DFT results

When the gas-phase reaction Cu(hfac)(N2) → Cu(hfac) + N2 (hfac: hexafluoroacetylacetonato) is calculated with PBE0-D3(BJ) (remark: this method missed its lab check), the ΔH_diss(298 K) of the bond is 85.7 kJ/mol and the entropy change of the reaction at 298 K and 1 bar is 136 J/(mol K).
When InGaZnO4 (R3m) doped with tin to 7.7×10²⁰ atoms/cm³ (6.25% of the gallium sites) (crystal with Ga and Zn in separate layers, periodic array of neutral dopants, at the undoped r2SCAN lattice, no spin-orbit coupling) is calculated with r2SCAN (remark: the same calculation in HSE06 missed its lab check), the optical band gap widening of the undoped host with the same number of electrons in the rigid-band model is 1.005 eV, the rigid-band conductivity effective mass of the pure host at the same free-electron density is 0.391 m₀ and the bare plasma frequency ωp of the pristine host under rigid-band n-type doping to the same carrier density is 1.64 eV.
We ran LDA on rutile TiO2 with 1 Bi for Ti and 1 Ta for Ti in 8 formula units (lowest arrangement found, stress-free, space group Cm, the ideal rutile cell's axes a ≤ b, single domain at 0 K and fixed strain) (remark: the same calculation in r2SCAN+rVV10 missed its lab check; the cell is polar, so this may be a frozen ferroelectric's response; undoped rutile TiO2 comes out much too soft) and found that its effective dielectric constant along the c axis over a ±1 MV/cm field range is 70.5, its polarization change ΔP from 0 to 1 MV/cm along the stiffer of the ±c directions is 5.80 μC cm⁻², its energy storage density at 1 MV/cm in the stiffer direction along the c axis is 2.84 J/cm³, its induced polarization at 1 MV/cm in the softer direction along the c axis is 6.51 μC cm⁻² and its stored energy density at 1 MV/cm along c (softer field polarity) is 3.32 J/cm³.
We ran HSE06-D3(BJ)//r2SCAN+rVV10 on the etch step H2O2(g) → H2O (near the surface, with no covalent bond to it) + O (on the site's neighbour Si and a further Ge), with the surface's Si-Ge parted (the first reaction of H2O2 near the Si-Si back bond of (*Ge)(*GeH)(*Si)SiH) on H-covered Si0.5Ge0.5(100) surface (2×1, 1 H on each dimer atom) (at a site with one Si that starts bonded to Si at 2.36, Si at 2.36, Si at 2.39 and Ge at 2.41 Å, 1.22 nm² cell) (remark: its k-points omit Γ, so the gap may be too wide; one random arrangement of the alloy) and found that its calculated thin-slab bandgap (before the etch step, surface states included) is 2.07 eV, its pre-reaction highest occupied energy level of the slab with respect to vacuum is -5.26 eV, its slab conduction band minimum (CBM) including surface states, relative to vacuum, before reaction is -3.19 eV, its calculated electronic band gap of the thin slab in the transition structure, with surface states included is 1.48 eV and its calculated E_gap (thin slab, incl. surface states, products adsorbed) is 2.13 eV.